sixfold-coordinated site on GaF3(01-12), ligand transfer F* + SiHCl(CH3)2 → Cl* + SiHF(CH3)2, which hands Cl to a top Ga atom (originally bonded to 6 F), 2.01 nm² surface cell
functional: r2SCAN+rVV10
remark: this method missed its lab check on barriers; a lower path may exist
intrinsic activation energy (relative to the adsorbed reactant): 0.96 eV
transition state energy with respect to the separated reactants: -0.26 eV
reverse reaction barrier with the products still adsorbed: 1.69 eV

bare rutile TiO2(110), reaction MeOH → OMe* + H* (dissociative adsorption), 1.15 nm² surface cell
functional: r2SCAN+rVV10
remark: sensitive to the slab's thickness
R(H-O) in the transition-state geometry, new bond: 1.22 Å
R(O-Ti) in the transition-state geometry, new bond: 1.99 Å
d(H–O) at the TS (bond cleaved): 1.22 Å
minimum possible magnitude of the imaginary frequency at the saddle point: 839 cm⁻¹

CH3OH* → CH3O* + H* on Rh(211) precovered with 9.4 CO/nm², surface cell area 1.07 nm²
functional: rev-vdW-DF2
remark: this method missed its lab check on clean surfaces' barriers; the layer rearranges into a higher form than its reference, and a lower one may exist
barrier height from the adsorbed reactant to the transition state: 0.89 eV
reverse Ea relative to isolated adsorbed products: 0.65 eV
coverage-induced shift of the transition-state energy from its clean-surface value, both relative to the gas phase: 0.44 eV

reactant complex of the gas-phase silylation Hf(N(CH3)2)4 + SiH2Cl2 → Hf(N(CH3)2)3(SiHCl2) + HN(CH3)2, singlet spin state
functional: PW6B95-D3(BJ)//ωB97X-D3(BJ)
remark: not checked against measurements
relative enthalpy at 298 K (vs. separated reactants): -60.3 kJ/mol

FE PbZr0.5Ti0.5O3 (tetragonal, P4mm, (001) orientation) between the Ni-terminated faces of two NiAl(001) electrodes shorted together, 16 cation planes thick, ending in (Zr,Ti)O2 below and PbO above, ordered alloy, CsCl-type NiAl strained to fit the film, abrupt single-domain model
functional: RPBE on r2SCAN+rVV10 geometries
remark: not checked against measurements
energy difference between polarization states (up minus down): -1.28 J/m^2

diamond cubic Si [Fd-3m], Au on Si's site next to Bi on Si's site, charge +1, spin 3/2, about C3v symmetry, nucleus: Si with 4 Si at 2.35 to 2.36 Å, 5.69 Å from the atom with the most spin, mean of 3 alike
functional: DD-PBE0 on HSE06 geometries
remark: the ground state is unsure
local spin population from Voronoi analysis: 0.039 electrons

amorphous mixed oxide of indium, gallium and zinc in the atomic proportions 2:3:1, In atom (bonded to 5 O; to 6 O without the defect; 3.18 Å from the defect) at interstitial H (charge -1; as H on metal; nearest metals In at 1.8 Å, Ga at 1.9 Å, In at 2.5 Å, Zn at 2.6 Å and In at 3.2 Å)
functional: LAK on r2SCAN geometries
remark: such values missed their lab check, which had only other elements; a learned potential made the glass; usually not the lowest form at this charge
QCC C_Q for In-115: -196 MHz

amorphous phase of GeSe2, reaction Se-Se + CH3OH → Se-OCH3 + H-Se of one molecule with one Se-Se bond, at one 2.38 Å bond picked for a low transition state, with the attacked Se bonded to 1 Ge and 1 Se, and the leaving Se to 1 Ge and 1 Se at an angle of 96° to the bond
functional: PBE0-D3(BJ) on r2SCAN+rVV10 geometries
remark: the same calculation in r2SCAN+rVV10 missed its lab check on reaction energies; a learned potential made the glass; counted from a lower form of the glass
energy of reaction from the separated gas molecule and glass, negative when energetically favored: 0.99 eV